Calculated properties

BaSr3Zr2O8 (space group Amm2) / rigid-ion Morse (force field) (remark: doubtful: the cell and its end members may not have kept one structure) / mixing energy relative to Sr2ZrO4 and Ba2ZrO4 in the I4/mmm structure 5.998 meV atom⁻¹